First-principles data

r²SCAN ΔSCF on r²SCAN+rVV10 geometries run on Ir(111)-(2×2) with 0.25 ML of O in fcc sites, C atom (bonded to 2 H and 2 C; one of 5 alike) of intact adsorbed (1,5-cyclooctadiene)(ethylcyclopentadienyl)iridium, adsorbed at a surface density of 0.98 × 10¹⁴ per cm² (remark: not checked against measurements; the hole is probably overscreened in this small cell; a charge-transfer final state, so the main line may lie higher) finished: core-level C 1s binding-energy shift (relative to C bonded to 2 H and 2 C in gaseous Ir(EtCp)(cod), a mean over 5 such atoms, after adding the adsorbate-free surface's work function) = 1.14 eV, final-state (screening) part of the C 1s shift (relative to C bonded to 2 H and 2 C in gaseous Ir(EtCp)(cod), a mean over 5 such atoms, after adding the adsorbate-free surface's work function) = -0.79 eV
r²SCAN run on amorphous indium zinc oxide with an atomic In:Zn ratio of 2:1, O atom (bonded to 3 In and 1 Zn; to 2 In and 1 Zn without the defect; 3.35 Å from the defect) at interstitial H (charge -1; as a hydroxyl; nearest metals Zn at 2.3 Å, In at 2.5 Å, In at 2.7 Å, In at 2.8 Å and In at 2.9 Å) (remark: such values missed their lab check; a learned potential made the glass; it may ionize in a larger cell; metals trap two of the electrons, and in HSE06 such forms are almost never as stable as charge +1) finished: C_Q(¹⁷O) = -0.99 MHz, quadrupolar asymmetry parameter η_Q = 0.27
rev-vdW-DF2 run on PF3/RhSi(011) (MnP-type, b < a < c setting, Si-terminated) with 12.6 Si/nm² preadsorbed, surface cell area 1.58 nm² (remark: the search may have missed a lower arrangement of the layer) finished: net charge of the adsorbed species by Bader analysis = -0.27 e, adsorption-induced work function change = 0.19 eV, highest harmonic vibrational frequency of the adsorbate = 799 cm-1
RPBE//rev-vdW-DF2 run on the reaction SiH3N(CH3)2* → N(CH3)2* + SiH3* on Si-terminated C54-TiSi2(111) precovered with 8.8 Si per nm², 1.36 nm² cell (remark: the reactant is unbound in this method, so this means little) finished: activation energy (E_a) relative to the adsorbed reactant state = 0.65 eV